Calculated properties

Task: estimate the r2SCAN result for titanium incorporated on the manganese sublattice in MnNiF$_{6}$ (R-3) (1 in 4).
Answer: computed widest band gap in the vicinity of the Fermi level 1.805 eV and computed HOMO-LUMO gap 1.805 eV

Q: What does PBEsol give for the (11-20) face of ScHfP$_{2}$ (R-3m) (12.9 Å film)?
A: The electron work function is 4.0 eV.

Q: What does PBEsol give for the (101) face of alpha-cuprous aluminum tetrabromide (5.0 Å film)?
A: The ionization energy is 6.0 eV.

Task: estimate the LDA result for aluminum incorporated on the germanium sublattice (site 2 of 4) in Sn$_{5}$Ge$_{4}$Si$_{7}$ (Pm) (25% Al).
Answer: computed HOMO-LUMO gap 0.000 eV

Q: What does PET-OMAD-S (machine-learned potential) give for La$_{2}$Zn$_{4}$Ge$_{2}$CN (C2/m)?
A: The G$_{H}$ is 38.98 GPa, the Young's modulus (Voigt–Reuss–Hill average) is 102.6 GPa, the highest Γ-point phonon frequency of the simulation cell is 690.4 cm-1, the ΔH$_{mix}$ relative to LaZn$_{2}$GeN (Cmcm) and LaZn$_{2}$GeC (Cmcm) is -14.45 meV per atom, the ν$_{H}$ is 0.316 and the polycrystalline P-wave velocity is 4.549 km/s.

Task: estimate the PET-OMAD-S (machine-learned potential) result for La$_{3}$Y$_{2}$Au$_{3}$ (Immm).
Answer: ΔE$_{f}$ -0.6 eV/atom

Task: estimate the HISS result for WNi$_{2}$ (P6/mmm).
Answer: computed bandgap energy 0.0 eV

Q: What does HSE06 give for a neutral chromium monovacancy in Cr$_{3}$Se$_{8}$ (R-3) (33-atom cell)?
A: The net spin magnetic moment per cell is 24 μ_B and the largest local magnetic moment (spin contribution) is 3.138 μ_B.

Q: What does r2SCAN give for a neutral strontium monovacancy in SrCa$_{3}$Zn$_{2}$ (P4mm) (24-atom cell)?
A: The DOS within ~0.4 eV of E$_{F}$ is 0.835 states/eV per atom.

Task: estimate the HSE06+D3(BJ) result for HfSe$_{3}$ (hafnium triselenide) (P2$_{1}$/m).
Answer: ΔE$_{f}$ -1.2 eV/atom

Q: What does r2SCAN give for the (100) face of YCo$_{2}$Si$_{2}$ (I4/mmm) (9.6 Å film)?
A: The specific surface energy is 2.3 J/m^2.

Task: estimate the r2SCAN+SOC result for the (010) face of La$_{3}$Al$_{3}$Si (Imm2) (6.6 Å film).
Answer: electron work function 3.3 eV